When RbSbTe2 [R-3m] is calculated with r2SCAN+rVV10, the theoretical minimum direct band gap is 1.37 eV.
When rhombohedral Cs$_{2}$AuZn (0001) [R3m] is calculated with RPBE, the RPBE adsorption energy of H is 0.111 eV, the ΔE_CO* (RPBE) is -0.20 eV and the E$_{ads}$(H) − E$_{ads}$(CO) (RPBE) is 0.31 eV.
When triclinic Bi$_{12}$MnIn$_{3}$O$_{28}$ [P1] is calculated with r2SCANh, the theoretical band gap is 1.00 eV.
When tetragonal Rb$_{2}$NaSbSe$_{4}$ [I$\bar{4}$2m] is calculated with HSE06, the theoretical minimum direct band gap is 2.46 eV.
When AuGeTe [Pmn21] is calculated with r2SCAN, the net magnetization is 0.00 μB/atom.
When α-SnO [P4/nmm] is calculated with r2SCAN, the D$_{calc}$ is 6.25 g cm⁻³ and the cohesive energy E$_{c}$ is 4.41 eV/atom. In experiments on it, the density is 6.446 g/cm³ (tetragonal, 273 K) and the cohesive energy is 837.1 kJ/mol (enthalpy of atomisation at 298.15 K).
We ran r2SCAN on rhombohedral Zr$_{4}$CN$_{3}$ (01$\bar{1}$8) [R$\bar{3}$m] (remark: on (01−18), O next to Zr, H to C) and found that its DFT-r2SCAN energy of side-by-side H$_{2}$O dissociation products is -1.40 eV.
We ran r2SCAN on orthorhombic La$_{2}$Pd$_{2}$Ga [Immm] and found that its D$_{calc}$ is 8.11 g cm⁻³, its formation energy ΔE$_{cp}$ relative to the most competing phases is 25 meV atom⁻¹, its cohesive energy E$_{c}$ is 4.63 eV/atom and its DOS at the Fermi level is 0.67 per eV per atom.